P at the Σ19 (116)[1-10] symmetric tilt grain boundary in bcc Mo, one solute atom per 0.61 nm² / r²SCAN (remark: only its sign was checked against measurements) / ΔW_sep per solute atom (Rice-Wang), solute at the most stable site of either fracture surface, negative for embrittlement: -0.86 eV / change in work of separation per area, solute in the most favourable surface site on either side of the fracture: -0.23 J/m2